First-principles data

hexagonal LiYGa4 [P-6m2], Hf on the Y site (Hf_Y), x_Hf = 25%; DFT-PBE (remark: doubtful); density of states within about 0.4 eV of the Fermi level 0.228 states/eV per atom
triclinic ordered Sn0.375Si0.375Ge0.25 [P1]; DFT-PBE; density of states within about 0.4 eV of the Fermi level 0.325 states/eV per atom; energy of mixing from Sn3Ge5 and Sn3Si5 in the R3 structure 7.480 meV/atom